DFT results

Q: What does r2SCAN+rVV10 give for the reaction SnH4(g) → SnH3* + H* (dissociative adsorption) at two neighbouring atoms of a step's edge (bare Si and bare Si) on otherwise H-covered Si(001)-2×1 with unrebonded SB steps (4.73 nm² cell)?
A: The bond distance of the new Sn-Si bond in the product state is 2.60 Å and the bond distance of the new H-Si bond in the product state is 1.50 Å.